Computed values

According to HSE06, Ba₂ZnO₂BrCl (space group Cm, No. 8) has an average bond length from Cl to its 12 closest atoms of 3.519 Å and an average bond length from Br to its 12 closest atoms of 3.534 Å.